Simulation summary

Compound; Space group; Case; Theory; Maximum long-time d-shell magnetic moment in the paramagnetic phase [μ_B]; Maximum short-time (τ = 0) d-shell moment [μ_B]; Effective mass enhancement
hcp cobalt(0001); P63/mmc; slab thickness = 9.9 Å; PBEsol+DMFT; 0.931; 1.669; 2.270